Computed values

Q: What does r²SCAN+rVV10 give for SrAt2 (space group P-3m1)?
A: The isochoric specific heat at 298 K is 0.146 J/(g K).

Task: estimate the r²SCAN+rVV10 result for NaLaSe2 (space group R-3m).
Answer: isochoric specific heat at 298 K 0.302 J/(g K)

Q: What does r2SCAN meta-GGA give for SrGe4O9 (space group P321)?
A: The isochoric specific heat at 298 K is 0.476 J/(g K).

Q: What does r²SCAN+U give for ScV2O6 (space group Cm)?
A: The isochoric specific heat at 298 K is 0.672 J/(g K).

Task: estimate the r2SCAN meta-GGA result for Na2Ca3Si3O10 (space group C2/c).
Answer: isochoric specific heat at 298 K 0.775 J/(g K)

Task: estimate the r2SCAN meta-GGA result for CaPO3 (space group P21/c).
Answer: isochoric specific heat at 298 K 0.726 J/(g K)

Q: What does r2SCAN meta-GGA give for Pb3Zn3WO6(PO4)2 (space group P321)?
A: The isochoric specific heat at 298 K is 0.331 J/(g K).

Q: What does r²SCAN+rVV10 give for Sr6Te5Se (space group C2/m)?
A: The isochoric specific heat at 298 K is 0.236 J/(g K).

Q: What does r2SCAN meta-GGA give for FeAl2Se3S (space group P1)?
A: The isochoric specific heat at 298 K is 0.414 J/(g K).

Task: estimate the r2SCAN meta-GGA result for Th2N2S (space group P-3m1).
Answer: isochoric specific heat at 298 K 0.201 J/(g K)

Q: What does r2SCAN meta-GGA give for NaAg3S2 (space group Fd-3m)?
A: The isochoric specific heat at 298 K is 0.348 J/(g K).

Q: What does r2SCAN meta-GGA give for LiNdP4O12 (space group C2/c)?
A: The isochoric specific heat at 298 K is 0.601 J/(g K).